Q: What does r2SCAN on r2SCAN+rVV10 geometries give for a surface Ti atom (bonded to 8 Si, and to Cl of the adsorbate; level with the adsorbate-free surface's top heavy atom; one of 3 alike) beside reacted SiMeCl3 (split into CH3Cl2Si (on Si and Ti) and Cl (on Ti)) on bare TiSi2 (001) substrate (C54 phase) (coverage 0.64 per nm²) (remark: the thin slab distorts; the surface is metastable, as it has a lower form; other products may be lower)?
A: The Bader charge of Ti (ground state) is 1.28 e, the Bader charge of Ti (with the core hole, counting its charge) is 0.89 e and the range of the initial-state Ti 2p3/2 shifts over the like atoms (highest less lowest) is 0.21 eV.